DFT results

formula & space group & case & theory & mean outward shift of the defect site's first shell of neighbours [Å] & largest shift of a host atom [Å] \\
\hline
LiSbBr4 & R-3m, rhombohedral & neutral point defect v_Br (next to 3 Li), 24-atom host supercell & PBE+D3(BJ) & 0.355 & 2.404 \\
InGaP2 & P3m1, trigonal & neutral point defect v_In, 36-atom host supercell & r2SCAN meta-GGA & -0.272 & 0.337 \\
GeSi7 & R3, rhombohedral & neutral point defect Ge_Si (site 1 of 3), 32-atom host supercell & DFT (PBE) & 0.054 & 0.062 \\
In2PSb & P-4m2, tetragonal & neutral point defect P_In (next to 4 P), 32-atom host supercell & DFT-LDA & -0.204 & 0.212 \\
Al5GaN6 & P31m, trigonal & neutral point defect Ga_Al (site 1 of 2), 36-atom host supercell & DFT (PBEsol) & 0.045 & 0.054 \\
Hf3ZrN4 & Pmmm, orthorhombic & neutral point defect v_Hf (site 1 of 2), 32-atom host supercell & r2SCAN meta-GGA & 0.075 & 0.081 \\
AlGaF6 & P4/mmm, tetragonal & neutral point defect Al_Ga, 32-atom host supercell & DFT (PBEsol) & -0.060 & 0.063 \\
InAlN2 & R3m, rhombohedral & neutral point defect v_N (next to 3 Al and 1 In), 28-atom host supercell & DFT (PBE) & 0.107 & 0.336 \\
D019 Ti3Sn & - & neutral point defect v_Sn, 24-atom host supercell & DFT (PBEsol) & -0.012 & 0.039 \\
InAl3As4 & R3m, rhombohedral & neutral point defect In_Al (site 3 of 3), 32-atom host supercell & DFT (PBE) & 0.128 & 0.150 \\
Ga6PSb5 & P1 & neutral Sb vacancy (site 3 of 5), 24-atom cell & DFT-LDA & -0.354 & 0.753 \\
SiGe & P-6m2, hexagonal & neutral point defect Si_Ge (next to 3 Ge and 1 Si), 32-atom host supercell & DFT (PBE) & -0.038 & 0.045 \\